## LaB3O6 in C2/c
DFT (r2SCAN) results
remark: without LO-TO splitting
highest Γ-point phonon frequency: 1417 1/cm

## La5GaSe8 in I-4
r²SCAN+rVV10 results
√⟨u²⟩ per Cartesian component for La at 0 K: 0.037 Å
√⟨u²⟩ per Cartesian component for Ga at 0 K: 0.066 Å
√⟨u²⟩ per Cartesian component for Se at 0 K: 0.044 Å

## Sm4Ge3S12 in R3c
DFT (r2SCAN) results
√⟨u²⟩ per Cartesian component for Sm at 298 K: 0.121 Å
√⟨u²⟩ per Cartesian component for Ge at 298 K: 0.096 Å
√⟨u²⟩ per Cartesian component for S at 298 K: 0.113 Å

## Ba3Tm2O5Cl2 in I4/mmm
DFT (r2SCAN) results
high-frequency dielectric constant: 3.62
real part of the refractive index: 1.90
optical birefringence: 0.017
sub-gap reflectivity R: 0.097
electronic dipole polarizability: 26.3 Å³ per formula unit
highest polar longitudinal optical phonon frequency: 739 1/cm